Calculated properties

Fe(N₂H₅)₂(SO₄)₂ in P1̄, No. 2 was studied in r2SCAN+rVV10, where its largest atomic moment equals 3.44 μB, its magnetisation equals 0.00 T and its lead of parallel spins over the best other order equals -5 meV per magnetic atom.
Ni₁₆ScTi₇O₃₂ in P4̄3m, No. 215 was studied in HSE06 (remark: the magnetic order is undecided), where its largest atomic moment equals 1.71 μB, its magnetisation equals 0.02 T and its lead of parallel spins over the best other order equals -2 meV per magnetic atom.
Within r2SCAN+rVV10, HfCd₇Sn₈Sb₈As₈ in P1, No. 1 is found to have a largest atomic moment of 0.32 μB, a magnetisation of 0.00 T, a size of the spin polarisation at Fermi level of 0.00 % and a lead of parallel spins over the best other order of -17 meV per magnetic atom.
Within r2SCAN, Mn₃Cu in C2/m, No. 12 is found to have a largest atomic moment of 3.75 μB, a magnetisation of 0.00 T, a size of the spin polarisation at Fermi level of 0.00 % and a lead of parallel spins over the best other order of -202 meV per magnetic atom.